First-principles data

With DFT-PBEsol, we obtain for AgPdYMg(110) surface (F-43m, no. 216) (7.2 Å film) an electron work function of 3.53 eV.
With DFT-HSE06, we obtain for AlAgCo2(11-20) surface (P-6m2, no. 187) (5.3 Å film) an electron work function of 4.16 eV.
With DFT (LDA), we obtain for a neutral Si monovacancy in NiCo3SiGe (Pmn2_1, no. 31) (24-atom cell, from the pure elements) (remark: doubtful: it includes the strain energy of another functional's geometry) a formation energy of 3.50 eV.
With DFT-HSE06, we obtain for Ca6GeO8 (Fm-3m, no. 225) a theoretical largest eigenvalue gap in the neighborhood of the Fermi level of 4.366 eV and a theoretical highest occupied to lowest unoccupied eigenvalue gap of 4.366 eV.
Calculations on CuMoNb2 (P4/mmm, no. 123) with DFT-HSE06 yield a near-Fermi-level density of states (DOS, window half-width ≈ 0.4 eV) of 0.611 states/eV per atom.
With r2SCAN+rVV10, we obtain for a neutral Zr interstitial in ScZrCoGe2 (C2/m) (30-atom cell, from the pure elements) (remark: doubtful: it includes the strain energy of another functional's geometry) a formation energy of 4.03 eV.
Calculations on a (001) slab of Ag4Au (about 10 Å thick ({100} on the underlying cubic axes), with Cu for the outermost Ag) with HSE12+SOC yield an electron work function of 3.94 eV.
With DFT-PBEsol, we obtain for a Cu-for-Au substitution in CsCl-type AuCs (Pm-3m, no. 221) (1 in 16) (remark: doubtful) a ΔE_sub of 1.51 eV.
Calculations on Ti4C2AsP(11-20) surface (P-6m2, no. 187) (4.7 Å film) with DFT-PBEsol (remark: doubtful) yield a near-Fermi-level density of states (DOS, window half-width ≈ 0.2 eV) of 0.511 states/eV per atom.
With DFT-HSE06, we obtain for Ga2In2S5Se(100) surface (C2, no. 5) (9.3 Å film) (remark: doubtful: the cells may differ in a second way, such as a distortion that only some of them made, so their differences needn't come from the stated change) a specific surface energy of -0.05 J/m^2.
With DFT-r2SCAN, we obtain for a (110) slab of Nb2Hf3C3N2 (about 9 Å thick (on the ordered crystal's own axes)) an electron work function of 2.92 eV.
Calculations on Na3TeF (Pm-3m, no. 221) with DFT-PBEsol yield a cell volume per atom of 20.4 Å^3/atom.